Task: estimate the rev-vdW-DF2 result for *CH3C(CH2)OH → *CH3C(CH)OH + *H over Ru(0001).
Answer: carbon-hydrogen distance in the activated complex (bond being broken) 1.55 Å, magnitude of the imaginary frequency at the transition state in the rigid-slab approximation 826 1/cm, Bader charge on the adsorbate in the transition state (net) -0.39 e and ZPE correction to the forward barrier -0.13 eV

Q: What does rev-vdW-DF2 give for conversion of the ring species cyclo[C(CH2CH3)CH2CH2CH2CH2CH2]* to cyclo[C(CH2CH3)CH2CH2CH2CH2CH]* with release of H* onto Mo(111)?
A: The carbon-hydrogen distance in the activated complex (bond being broken) is 1.48 Å, the magnitude of the imaginary frequency at the transition state in the rigid-slab approximation is 863 1/cm, the Bader charge on the adsorbate in the transition state (net) is -0.66 e and the ZPE correction to the forward barrier is -0.13 eV.

Task: estimate the rev-vdW-DF2 result for the elementary step cyclo[CCH2CH2CHCHCH2CH2CH]* + O* -> cyclo[CCH2CH2CHCCH2CH2CH]* + OH* on the Ir(111) surface.
Answer: carbon-hydrogen distance in the activated complex (bond being broken) 1.29 Å, hydrogen-oxygen distance in the activated complex (bond being formed) 1.32 Å, magnitude of the imaginary frequency at the transition state in the rigid-slab approximation 1226 1/cm, Bader charge on the adsorbate in the transition state (net) -0.78 e and ZPE correction to the forward barrier -0.17 eV

Q: What does rev-vdW-DF2 give for the reaction Rh(C2H4)2(acac)* → Rh(CH3C(O)CHC(CH2)O)(C2H4)2* + H* on Rh(111) precovered with 23.5 B per nm² (1.57 nm² cell, acac: acetylacetonate) (remark: the layer has a lower arrangement that the search missed; the search may have missed a lower arrangement of the layer)?
A: The carbon-hydrogen distance in the activated complex (bond being broken) is 1.71 Å, the magnitude of the imaginary frequency at the transition state in the rigid-slab approximation is 946 1/cm, the Bader charge on the adsorbate in the transition state (net) is -0.29 e and the ZPE correction to the forward barrier is -0.15 eV.